SevenNet-0 (machine-learned potential) run on orthorhombic In3Sn2 (space group Fmmm, No. 69) (remark: doubtful: it relaxed to a cell whose proportions differ from the given one's by over 8%) finished: formation energy = 0.00 eV per atom
LAK run on monoclinic LaO3Y (space group Cm, No. 8) (remark: doubtful: it includes the strain energy of another functional's geometry) finished: formation energy = -3.82 eV per atom